First-principles data

gaseous [LuBr3]2 / PBE0-D3(BJ) / shortest Lu-Br bond length (center to ligand) 2.526 Å / longest center-to-ligand Lu-Br distance 2.725 Å / q_IAO of the central Lu 0.94 e / QTAIM charge on the central Lu 2.02 e / distance between the two central atoms 3.872 Å